Simulation summary

At the HSE06 + Boltzmann transport with a constant mean free path level, LaNiSb (P6₃/mmc) (crystal structure from r2SCAN) (remark: the same calculation in r2SCAN missed its lab check; the mean Hall coefficient's sign depends on the scattering that is assumed; so anisotropic that a polycrystal's value can lie far from the mean) shows an initial slope dρ_H/dB of the ordinary Hall resistivity for B ∥ a at 295 K (negative if electron-like) of -8.04 ×10⁻¹⁰ m³/C, a normal Hall coefficient at 295 K in a weak magnetic field parallel to c (negative for n-type conduction) of -2.63 ×10⁻¹⁰ m³/C and a low-field ordinary Hall constant at 295 K, averaged over field directions (positive if hole-like) of -6.24 ×10⁻¹⁰ m³/C. According to transition-state theory on optB88-vdW//r2SCAN+rVV10, MoCl5 adsorbed on a full inhibitor layer of dichlorodimethylsilane (bound by SiMe2Cl2 + H* → SiC2H6Cl* + HCl; 2.8 per nm²) on a-SiO₂ (4.1 OH/nm²) (in-plane cell area 1.45 nm², pressure of the gas 10 Pa) (remark: not checked against measurements; one patch of a glass that a learned potential made; the slab has a lower form; with estimated vibrations) has a base-10 logarithm of the equilibrium fractional coverage of the intact adsorbate at 400 °C, without reactions of -8.4. At the DFT-r2SCAN level, an O atom (bonded to 1 In, 1 Ga and 1 Zn; 3.07 Å from the defect) at an O vacancy holding one H (charge -1; as H on metal; the missing O was bonded to 2 In and 2 Zn; nearest metals In at 1.5 Å, In at 2.1 Å, Zn at 2.5 Å, Zn at 2.6 Å and Ga at 3.9 Å) in low-density a-InGaZnO₄ (ρ = 5.24 g/cm³) (remark: not checked against measurements; a learned potential made the glass; metals trap two of the electrons, and in HSE06 such forms are almost never as stable as charge +1; without the cell's charged background, about 0.2 eV higher per unit of positive charge; with the core hole its sign may differ) shows an initial-state O 1s core-level shift (CLS) from the mean O binding energy in the defect-free film of 0.35 eV and an O 1s binding energy shift without final-state effects, relative to the same atom in the absence of the defect of -0.28 eV. At the DD-r2SCAN level, a B–F defect pair (BMg–FO) in MgO (magnesium oxide) (energetically preferred configuration in each charge state) (remark: the supercell may bias an open shell's anisotropy; not checked against measurements) shows a lowest of the three principal elastic dipole components, charge +1, Fermi level pinned to the VBM (positive = lattice dilation) of -1.1 eV, an intermediate principal value of the force dipole tensor (elastic dipole, positive for dilation of the crystal) in the +1 charge state, EF at the valence band top of 0.5 eV and a largest principal elastic dipole component, q = +1, Fermi level referenced to and set at the VBM (positive sign for lattice dilation) of 8.8 eV. According to HSE06 on r2SCAN geometries, an O atom (bonded to 2 Ga; 3.32 Å from the defect) at an O vacancy holding one H (charge -1; as H on metal; the missing O was bonded to 3 In; nearest metals In at 1.6 Å, In at 2.1 Å, Ga at 3.1 Å, In at 3.5 Å and In at 3.6 Å) in amorphous In-Ga-O with In:Ga = 1:1 (remark: such values missed their lab check; a learned potential made the glass; it may ionize in a larger cell; metals trap two of the electrons, and in HSE06 such forms are almost never as stable as charge +1) has an electric quadrupole coupling constant C_Q of the O-17 nucleus of 5.48 MHz. At the r2SCAN+rVV10//rev-vdW-DF2 level, the reaction Rh(acac)(CO)2* → Rh(CH3C(O)CHC(CH2)O)(CO)2* + H* on Rh(111) precovered with 3.8 NH per nm² (1.57 nm² cell, acac: acetylacetonate) (remark: the same calculation in rev-vdW-DF2 missed its lab check on clean surfaces' barriers; the slab's lower magnetic state isn't used) shows a forward barrier Ea,fwd, referenced to the adsorbed reactant of 0.33 eV, an ETS − E(gas-phase reactant) of -3.14 eV and a ΔEa,app (covered − clean), with gas-phase reference states of 0.49 eV. At the RPBE//r2SCAN+rVV10 level, HfCl4 adsorbed on θ-TaN(0001), with a full layer of NH in the places of the next N (A = 0.89 nm² per cell) (remark: not checked against measurements; its electronic state is in doubt) shows an adsorption energy for molecular (undissociated) adsorption, negative if favorable of 0.57 eV. At the ωB97M-V/SMD//B3LYP-D4 level, intermediate 2 of the aqueous In(OH)₂(H₂O)-PH₂ + HF reaction (In-P bond breaking, cluster model of InP) (no further explicit waters, etchant at 1 mol/L, a path on which the metal first binds the new group; at this point: with the bond whole and a new group other than water on the metal) shows an In(central)–P(leaving) Wiberg index of 0.47, a central In atomic charge (IAO) of 1.53 e, an IAO atomic charge on the departing P atom of 0.21 e and an In-F WBO (newly formed bond) of 0.42. At the ωB97M-V without VV10//ωB97X-D3(BJ) level, gaseous [AlBr3]2 (name: aluminium tribromide dimer) (remark: not checked against measurements) shows a mean static electronic polarisability of 25.1 Å³. According to r2SCAN+rVV10, the band of the Si-N stretch of NH2 bonded to Si (mixed with the motion of the slab's own bonds; antisymmetric Si-N stretch of NH bonded to two Si; 3 modes per cell) on amorphous Si2N2O with 1.7 NH2, 3.4 OH and 3.4 NH per nm² (1.2 nm² cell) (remark: not checked against measurements; one small patch, and a learned potential made the glass) has a surface-normal component of the infrared intensity per cell of 57 km/mol. According to ωB97M-V//ωB97X-D3(BJ), the gas-phase dissociative electron attachment e⁻ + AlH2(NEtMe2) → AlH2⁻ + NEtMe2 (remark: not checked against measurements) has a thermodynamic threshold (T = 0 K) of 0.01 eV. At the r2SCAN-D4 on a saddle from the learned potential OrbMol-v2 level, the gas-phase oxidative addition CoCp(CO) + N2H4 → Co(NH2)2Cp(CO) (remark: not checked against measurements; DFT didn't confirm this saddle) shows an electronic energy of the singlet transition state relative to the separated reactants of 75.2 kJ mol⁻¹. At the DFT-r2SCAN level, interstitial molybdenum atom at a pure-edge Lomer dislocation in Si (silicon) (Fd3̄m) (Burgers vector 1/2⟨110⟩, line along ⟨110⟩, glide plane (001), core structure: 5/7 ring, one defect per 15.4 Å of line) (remark: the crystal between the cell's cores is strongly sheared) shows a shortest bond length of Mo at the dislocation core in the 0 charge state of 2.37 Å, a q_Löwdin(Mo) at the dislocation core, defect charge q = 0 of 0.24 e, a lowest-energy site to core center distance (q = 0) of 4.7 Å and a Voronoi excess volume, before segregation, of its most favourable core site at charge 0 of 1.6 %. At the HSE06 on r2SCAN geometries level, an In atom (bonded to 5 O and 1 H; to 6 O without the defect; 2.08 Å from the defect) at an O vacancy holding one H (charge -1; as H on metal; the missing O was bonded to 2 In, 1 Ga and 1 Zn; nearest metals In at 1.5 Å, In at 1.8 Å, In at 2.6 Å, In at 2.8 Å and Ga at 3.4 Å) in non-crystalline In–Ga–Zn oxide with [In]:[Ga]:[Zn] = 2:3:1 (remark: such values missed their lab check, which had only other elements; a learned potential made the glass; metals trap two of the electrons, and in HSE06 such forms are almost never as stable as charge +1) shows a ¹¹⁵In nuclear quadrupole coupling constant (C_Q) of 224 MHz. At the r2SCAN+rVV10 level, one Ar atom in amorphous HfO2 (at one cell's lowest site, centred 2.24 Å from the nearest atom of the undisturbed glass, closest contact Ar to O 2.58 Å, at rest) (remark: a learned potential made the glass) shows a Bader charge on Ar of -0.04 e, a maximum atomic displacement of the glass of 0.37 Å and an E_strain (glass) of 0.44 eV. According to rev-vdW-DF2, EtCpH* → EtCp* + H* on the Mo(110) surface (EtCpH: 1-ethylcyclopentadiene) (remark: this method missed its lab check) has a forward barrier Ea,fwd, referenced to the adsorbed reactant of 0.25 eV and an ETS − E(gas-phase reactant) of -2.35 eV. According to PBEsol on r2SCAN+rVV10 geometries, a vacuum-separated Hf₀.₅Zr₀.₅O₂ (011) slab containing 6 cation planes and constructed from the non-centrosymmetric orthorhombic structure (space group Pca2_1) (spontaneous polarization along c, Hf and Zr on alternating atomic planes, 1 × 2 lateral cell, positive face gains and negative face loses 1 O²⁻ per 75 Å²) (remark: not checked against measurements) has a surface energy per unit area (mean of both faces) of 1.5 J/m^2, an excess energy over the monoclinic bulk crystal (space group P21/c) of 646.4 meV per cation, an E_rel of the parent crystal (reference: bulk monoclinic P21/c) of 55.2 meV per cation, an energy of the modified slab minus that of the bare slab, per pair of charges added to the faces of -2.195 eV and a vacuum level difference between the polar faces (positive minus negative) of 0.26 eV. According to PBEsol + Boltzmann transport with a constant mean free path, Os₄Al₁₃ (C2/m) (crystal structure from r²SCAN, cell edges b, c, a in order of increasing length) (remark: not checked against measurements) has a transverse orbital magnetoresistance ratio averaged over three axes for field times mean free path of 100 T nm of 1.8 %, a transverse orbital magnetoresistance ratio averaged over three axes for field times mean free path of 1000 T nm of 45 %, an orbital Δρ∥/ρ0 averaged over three axes at Bℓ = 100 T·nm of 0.95 % and an orbital Δρ∥/ρ0 averaged over three axes at Bℓ = 1000 T·nm of 20 %. According to DFT-r2SCAN, a Ga atom (bonded to 4 O; 3.03 Å from the defect) at an O vacancy holding one H (charge +1; as H on metal; the missing O was bonded to 3 Ga; nearest metals Ga at 1.8 Å, Ga at 2.0 Å, Ga at 2.3 Å, Ga at 3.1 Å and Ga at 3.2 Å) in am-Ga₂O₃ (remark: such values missed their lab check; a learned potential made the glass) has a ⁷¹Ga NMR quadrupolar coupling parameter C_Q of 12.5 MHz and a η (EFG) of 0.64. At the HISS level, interstitial H in amorphous Ga-Zn oxide (Ga:Zn = 1:2) (156-atom sample no. 4, Fermi level at the conduction band minimum, against ½H2) (remark: a learned potential made the glass; not checked against measurements) shows a site-minimum formation energy, charge +1 of -0.38 eV, a lowest formation energy over sites at charge -1, considering only hydride configurations at -1 of -0.14 eV and a minimum formation energy across sites in the -1 charge state (O–H configuration with two electrons trapped nearby) of 0.06 eV. At the rev-vdW-DF2 level, SiCl₂N(CH₃)₂* dissociation to N(CH₃)₂* + SiCl₂* on NiSi₂(111)-Si shows a TS N···Si distance (bond cleavage) of 2.74 Å, a magnitude of the TS imaginary frequency with the slab atoms held fixed of 70 cm⁻¹, a Bader charge on the adsorbate in the transition state (net) of -0.64 e and an E_ZPE(TS) − E_ZPE(IS) of -0.02 eV. At the DFT-r2SCAN level, a C–Ge defect pair (CO–GeZr) in monoclinic zirconia (P2₁/c) (charge +2, on the O site with 3 Zr at 2.05 to 2.16 Å, atom: O with 1 C at 1.28 Å and 2 Zr at 2.21 to 2.46 Å, 1.3 Å from the defect) shows a ground-state Bader charge of O of -1.29 e and an O Bader charge variation ΔQ with respect to the perfect lattice of 0.01 e. At the DFT-HSE06 level, nickel adatom on free-standing single-layer 1T-SnSe₂ (remark: the defect holds the carrier little better than the perfect sheet does; such values missed their lab check) shows a charge-state transition level (2+/+) referenced to the VBM of -0.52 eV, a charge-state transition level (2+/+) under the CBM of 2.04 eV and a (+2/+1) transition level referenced to vacuum of -7.10 eV. According to DFT-r2SCAN, a Cl–Cl defect pair (ClO–ClO) in α-alumina (R3̄c) (charge state 0) (remark: such values missed their lab check) has an initial-state O 1s BE shift vs. pristine bulk (one atom, 4.1 Å from defect center) of -0.80 eV and an initial-state O 1s BE shift vs. pristine bulk (one atom, 5.0 Å from defect center) of 0.37 eV.